amorphous SiO₂ bearing 4.1 OH groups per square nanometer, Cl atom (in Cl2Hf; bonded to Hf; one of 2 alike) of the adsorbed product of the step O-H* + O-HfCl3* → (O)2HfCl2* + HCl (earlier: HfCl4 binds at O-H and loses Cl as HCl), surface concentration Γ = 0.69 nm⁻²
functional: HSE06 ΔSCF on r2SCAN+rVV10 geometries
remark: its lab check passed, but had no case like this; one small patch, and a learned potential made the glass; the surface is metastable, as it has a lower form; the product may have lower forms
chlorine 2p3/2 ionisation energy referred to the adsorbate-free surface's vacuum level after calibration against a single measured line: 205.40 eV

an interstitial O2 molecule in amorphous InGaZnO4, at a site beside a void where it rests at charge 0 as a triplet O2 molecule, with O bonded to no metal, and O bonded to Zn at 2.46 Å
functional: HISS
remark: a learned potential made the glass; not checked against measurements, and a related check on crystals missed; one site in one model
(2-/0) level's depth below the conduction band minimum: 1.22 eV
(1-/0) level's depth below the conduction band minimum: 1.77 eV
(2-/1-) level's depth below the conduction band minimum: 0.68 eV